According to r2SCAN ΔSCF, an O atom (bonded to 1 Ti at 1.80 Å and 2 Hf at 2.10 to 2.50 Å; 2.8 Å from the defect's centre; 1.9 Å into the amorphous HfO2 from the electrode's outer plane) at O on N's site (in the electrode's outer plane) in a stack of TiN(001)/a-HfO2/TiN(001) MIM structure with 5.2 added oxygen atoms per nm² (remark: atoms' shifts narrowly missed their lab check; one small model of the interface; the stack has a lower, rebuilt form; the oxide's binding energies are probably too high) has a Fermi-level-referenced O 1s binding energy (calibrated with one measured line) of 529.74 eV.
At the rev-vdW-DF2//r2SCAN+rVV10 level, the reaction [C4H9S]* + MoO2Cl2 → Cl* + [C4H9S]MoO2Cl at a full inhibitor layer of butanethiol (bound by BuSH + OH* → C4H9S* + H2O; 3.3 per nm²) on a-HfO2 with an OH site density of 6.7 sites/nm² (1.19 nm² supercell) (remark: not checked against measurements; one patch of a glass that a learned potential made; the separated products may be too high) shows an energy of the separated products relative to the separated reactants of -0.25 eV.
According to r2SCAN+rVV10, polar orthorhombic (Pca21) Hf0.5Zr0.5O2 with Ca on 3.12% of the cation sites and compensating vacancies on 1.56% of the O sites ((001) film at +2% biaxial strain, one quasi-random Zr16Hf15CaO63 cell, lowest unconstrained path found for polarization reversal in 32 formula units) (remark: not checked against measurements; the path passes a structure below both polar states; its saddle is one of uniform reversal) has a switching barrier Eb of 15.7 meV per formula unit.
At the r2SCAN+rVV10//rev-vdW-DF2 level, the reaction SiH2Cl2* → SiH2Cl* + Cl* on Si-terminated C54-TiSi2(111) precovered with 10.3 Cl per nm² (surface cell area 1.36 nm²) (remark: not checked against measurements; the surface itself rearranges; the layer rearranges into a lower form than its reference; an adsorbed state may be short-lived; the layer has a lower arrangement that the search missed; may include a further rebuilding of the surface) shows a reaction energy at infinite separation of the adsorbed species of 0.10 eV.
According to ωB97M-V//r2SCAN+rVV10, SiMe3Cl adsorbed on bare α-MoO3(010) (coverage 0.77 per nm², reacted: split into SiC2H6Cl (on O) and CH3O (with O from the surface, unbound), 1 Si-C bond opened) (remark: not checked against measurements; other products may be lower) has a reactive chemisorption energy, gas-phase reference (negative = exothermic) of -0.74 eV.
At the LAK on r2SCAN geometries level, an O atom (bonded to 2 In and 1 Ga; 3.62 Å from the defect) at an O vacancy (charge +2; the missing O was bonded to 3 In; nearest metals In at 2.2 Å, In at 2.3 Å, In at 2.6 Å, Ga at 3.3 Å and Zn at 3.7 Å) in low-density a-InGaZnO4 model with ρ = 4.75 g·cm⁻³ (remark: such values missed their lab check; a learned potential made the glass; includes a lasting rearrangement of the glass) shows an electric quadrupole coupling constant C_Q of the O-17 nucleus of 4.86 MHz.
At the spin-polarized r2SCAN+rVV10 on geometries relaxed without spin level, an MFM capacitor at 0 V (ferroelectric: tetragonal P4mm BaTiO3 (001), both electrodes: V (001)) (ferroelectric thickness 17 cation layers, TiO2 terminal planes, bcc vanadium contacts strained to match the film, ideally abrupt interfaces, one domain) (remark: the same calculation in HSE06 missed its lab check; the electrode is strained by up to 5.9%; carriers spilled into the film in r2SCAN+rVV10, so barriers and fields reflect a pinned band edge, not the interface) shows an n-type Schottky barrier with polarisation pointing away from the interface of 0.02 eV, an electron Schottky barrier height with polarization pointing toward the interface of -0.20 eV, a depth of the valence-band maximum below the electrode Fermi level (P away from the interface) of 2.20 eV and a p-type SBH (polarization into the interface) of 2.42 eV.
According to LAK on r2SCAN geometries, an O atom (bonded to 2 Ga and 1 Zn; 2.99 Å from the defect) at an O vacancy holding one H (charge +1; as H on metal; the missing O was bonded to 2 In and 2 Zn; nearest metals Zn at 1.8 Å, In at 2.1 Å, In at 2.5 Å, Zn at 2.6 Å and In at 3.1 Å) in non-crystalline In–Ga–Zn oxide with [In]:[Ga]:[Zn] = 3:1:2 (remark: such values missed their lab check; a learned potential made the glass) has an electric quadrupole coupling constant C_Q of the O-17 nucleus of 4.99 MHz.